Calculated properties

## ordered Ga0.5Al1.5O3(11-20) (space group No. 148), d_slab = 9.7 Å
DFT-PBEsol results
mean distance to the nearest neighbour: 1.821 Å
distance between the film's outermost nuclei: 9.109 Å
shortest distance between two atoms: 1.698 Å

## Ge2Si(100) (space group No. 74), film thickness: 7.9 Å, termination: H
r2SCAN+rVV10 results
ionization potential: 4.64 eV

## Ga3PAsSb(11-20) (space group No. 156), d_slab = 8.1 Å
BLYP results
remark: doubtful: it includes the strain energy of another functional's geometry
surface energy: 0.31 J/m2

## wurtzite AlP, neutral Al on the P site (Al_{P}), 36-atom host supercell
DFT-r2SCAN results
net spin moment of the cell: 1.996 μB
largest spin moment on one atom: 0.184 μB

## AgAlTe2 (space group I-42d)
MS2 results
theoretical band gap: 1.46 eV
experiment: band gap 2.27 eV

## InAlO3 (space group C2/m)
DFT (LDA) results
volume: 10.6 Å³/atom

## HfTiO4 (space group I41/a)
PET-OMat-S+D3(BJ) (machine-learned potential) results
remark: doubtful: the cell and its end members may not have kept one structure
energy of mixing from HfO2 and TiO2 in the P42/nmc structure: -57.48 meV/atom

## ZnPbSSe(10-10) (space group No. 186), d_slab = 10.2 Å
SCAN results
ionization potential: 5.44 eV

## Nb2WMo (space group Cmmm), (010) surface, 9.1 Å film
DFT-r2SCAN results
density of states within about 0.2 eV of the Fermi level: 0.827 states/eV per atom

## MoP2 (space group No. 12)
MACE-MPA-0 (machine-learned potential) results
lowest optical phonon at the zone centre (negative if imaginary): 143.2 cm⁻¹

## Ca2N(11-20) (space group No. 166), d_slab = 7.1 Å
DFT-r2SCAN results
electron affinity: 2.07 eV

## ordered Ge1.5Si1.5N4 (space group No. 6), Al substitutional on Ge (Al_{Ge}) (site 3 of 3), 16.7% Al doping
DFT-r2SCAN results
remark: doubtful: the moment doesn't fit the electron count, so bands are partly filled on this k-mesh
net spin moment of the cell: 0.768 μB
largest spin moment on one atom: 0.115 μB

## PdTe2 (space group No. 164), neutral B at an interstitial site (B_{i}), 27-atom host supercell
DFT-PBEsol results
largest shift of a host atom: 1.621 Å

## half-Heusler SnAuSc(110), d_slab = 11.5 Å
DFT (LDA) results
remark: doubtful: it includes the strain energy of another functional's geometry
surface energy: 1.70 J/m2

## wurtzite BP (space group P63mc), neutral B-on-P antisite, 36-atom cell
DFT-PBE results
mean outward shift of the defect site's first shell of neighbours: -0.132 Å
largest shift of a host atom: 0.145 Å

## HfSSe (space group No. 156), free-standing 2D crystal, 3-layer stack
DFT-PBE results
remark: doubtful: it includes the strain energy of another functional's geometry
cleavage energy: -0.02 J/m2